Calculated properties

Pt3Li (space group #221) | r2SCAN | density of states within about 0.2 eV of the Fermi energy: 0.563 states/eV per atom | mean Fermi velocity ⟨vF⟩: 5.245 10⁵ m/s